Calculated properties

Q: What does transition-state theory on optB88-vdW//r²SCAN+rVV10 give for pentakis(dimethylamido)tantalum adsorbed on bare cubic TaN(100), distorted (simulation cell cross-section 1.54 nm²) (remark: not checked against measurements; its electronic state is in doubt; the adsorbed molecule has a nearly broken bond; the ideal slab's distortion is peculiar to this cell)?
A: The Arrhenius desorption activation energy of the intact molecule at 250 °C is 2.37 eV, the log10(k_des/s⁻¹) for molecular desorption at 150 °C is -6.0, the log10(k_des/s⁻¹) for molecular desorption at 250 °C is -0.6, the log10(k_des/s⁻¹) for molecular desorption at 350 °C is 3.0 and the log10(k_des/s⁻¹) for molecular desorption at 450 °C is 5.7.